Computed values

At the r²SCAN level, Mg-doped Σ5 (001) twist grain boundary in fcc Rh (lowest-energy site, one solute atom per 0.72 nm²) shows a shortest Mg-Rh distance from the solute of 2.77 angstrom, a Bader charge of solute Mg of 1.61 e and a Voronoi volume of the Mg solute of 15.7 Å^3.